Calculated properties

| formula | symmetry | system | functional | remark | result |
|---|---|---|---|---|---|
| reaction Si3H8* → SiH3SiH2* + SiH3* on Si-terminated CoSi2(111) precovered with 1.3 iPr-amd per nm² | - | 1.49 nm² cell, iPr-amd: N,N'-diisopropylacetamidinate | RPBE//rev-vdW-DF2 | a lower path, on which other bonds change too, may exist; only an estimate, as no saddle converged | activation energy of the reverse reaction from the separately adsorbed products 1.48 eV; apparent activation energy relative to the gas-phase reactant 1.87 eV |
| single chromium adatom supported on monolayer PtS2 in the 1T phase | - | - | transition-state theory on rev-vdW-DF2 with r2SCAN+rVV10's prefactor | the same calculation in r2SCAN+rVV10 missed its lab check on barriers; a closer site of lower spin may have been missed | site-to-site jump frequency per path along the easiest direction at 25 °C 6.3e+08 s⁻¹; site-to-site jump frequency per path along the easiest direction at 100 °C 3.5e+09 s⁻¹; site-to-site jump frequency per path along the easiest direction at 250 °C 2.4e+10 s⁻¹; site-to-site jump frequency per path along the easiest direction at 400 °C 7.2e+10 s⁻¹ |
| bare Si(111), with adatoms and rest atoms (2×2) | - | C atom (bonded to H and 2 C, and to Si of the surface) of intact adsorbed pyridine, coverage 0.65 per nm² | PBEsol ΔSCF on r2SCAN+rVV10 geometries | not checked against measurements; the real surface's full reconstruction is left out | core-level C 1s binding-energy shift (relative to C bonded to H and 2 C in gaseous pyridine, 1.39 and 1.39 Å from its heavy neighbours) -1.88 eV |
| reaction Ru(cyclo[CH2CHCHCHCHCH])(PhEt)* → Ru(PhEt)* + cyclo[CH2CHCHCHCHCH]* on Ru(0001) | - | PhEt: ethylbenzene | harmonic transition-state theory on r2SCAN+rVV10//rev-vdW-DF2 | the same calculation in rev-vdW-DF2 missed its lab check on barriers; an adsorbate's ring lies on the surface, and has nearly left its metal; only an estimate, as no saddle converged | base-10 logarithm of the forward reaction rate constant in s⁻¹ at 200 °C 8.4; base-10 logarithm of the forward reaction rate constant in s⁻¹ at 300 °C 9.3; base-10 logarithm of the forward reaction rate constant in s⁻¹ at 400 °C 10.0 |
| monoclinic HfO2 | - | (Sc_Hf + Cu_i) complex, total spin moment of 0 μB in the +2 charge state and 1 μB in the +1 charge state | r²SCAN | such values missed their lab check | structural relaxation energy of the q = +2 state from the atomic positions of the q = +1 state 0.81 eV; electron–phonon coupling strength (Huang–Rhys factor) in charge state +2, from the geometry of charge state +1 17; effective phonon energy at charge +2, +2/+1 configuration coordinate 39 meV; structural relaxation energy of the q = +1 state from the atomic positions of the q = +2 state 0.97 eV; electron–phonon coupling strength (Huang–Rhys factor) in charge state +1, from the geometry of charge state +2 21; effective phonon energy at charge +1, +2/+1 configuration coordinate 40 meV |
| the reactant complex of the gas-phase ligand exchange Pt(CH3)2(cod) + AlH(CH3)2 → PtH(CH3)(cod) + Al(CH3)3 | - | singlet; cod: 1,5-cyclooctadiene | PBE0-D3(BJ)//ωB97X-D3(BJ) | not checked against measurements | relative enthalpy at 298 K (vs. separated reactants) -54.5 kJ mol⁻¹ |
| a 5-atom Nb cluster on bare TiC(100) | - | unreacted with the surface | r2SCAN+rVV10 | this method missed its lab check | energy of the non-flat (heaped or upright) geometry referenced to the flat-lying geometry 0.55 eV |
| Rh_Ti in Ti5Si3(0001) (Si/Ti-terminated, site depth 0.2 Å) | - | - | r2SCAN+rVV10 on rescaled rev-vdW-DF2 geometries | the same calculation in rev-vdW-DF2 missed its lab check on pure metals; the slab may have a lower magnetic state | substitutional energy of Rh at the Ti site (μ_Rh and μ_Ti from the pure solids) -0.53 eV; segregation energy relative to the equivalent site 5.1 Å below the surface (negative if this site is favored) -1.03 eV |
| Zr silicate Zr-O scission by HF2⁻ (ZrF3-OSi(OH)3 cluster, aqueous phase) | - | 3 additional explicit H₂O, etchant at 1 mol L⁻¹, path starting with binding of the new group at the metal center | ωB97M-V/C-PCM//B3LYP-D4 | this method missed its lab check; includes the metal's uptake of water; the metal may hold too few waters; forms with a further bridge, which can be much lower, were left out | free energy of the pre-reaction complex with respect to the isolated reactants at 25 °C -128.5 kJ mol⁻¹; activation free energy ΔG‡ from the isolated reactants to TS1 at 25 °C (H transfer with formation of the Zr-F bond) -97.5 kJ mol⁻¹; G(first intermediate) − G(separated reactants) at 25 °C (intermediate with the bond intact and a new non-water group on the metal) -147.6 kJ mol⁻¹; ΔG‡ of TS2 (Zr–F bond making with H transfer, 25 °C) measured from the separated reactants -109.3 kJ mol⁻¹; relative free energy of the bond-intact second intermediate bearing a new non-aqua ligand on the metal (25 °C, sum of isolated reactants set to zero) -151.9 kJ mol⁻¹; ΔG(separated reactants → Int3, 25 °C) with the bond unbroken and a new metal-bound group other than H₂O -162.5 kJ mol⁻¹ |
| amorphous In2O3 (a-In2O3) | - | In atom (bonded to 6 O at 2.12 to 2.23 Å) (the lower in coupling of 2 such), sample 6, generated by quenching, no defect introduced | LAK on r2SCAN geometries | such values missed their lab check, which had only other elements; a learned potential made the glass; the sign means little, as η is near 1 | C_Q(¹¹⁵In) -120 MHz |
| ZrHfO4 | Pc | (V_O + H_i) complex, O position, neighbour shell 2 Hf + 1 Zr averaging 2.11 Å, spin moment 0 μB at q = +3, 1 μB at q = +2 | r²SCAN | one charge is never the lowest (negative U); the pair isn't bound at some charges; this method missed its lab check | (3+/2+) triple donor level above the valence band 2.92 eV; (3+/2+) triple donor level below the conduction band 1.55 eV |
| F-terminated amorphous SiO2 (4.1 F nm⁻²) | - | O atom (bonded to C and Hf, and to Si of the surface) of intact adsorbed Hf(MeCp)2Me(OMe), coverage = 0.69/nm2 | HSE06 ΔSCF on r2SCAN+rVV10 geometries | its lab check passed, but had no case like this; one small patch, and a learned potential made the glass; the surface is metastable, as it has a lower form; partly dissociated, with a bond stretched by over 18% | O 1s binding energy (referenced to the vacuum level of the adsorbate-free surface, calibrated to one measured line) 538.60 eV; EB(O 1s) − EB(substrate O 1s) -0.20 eV |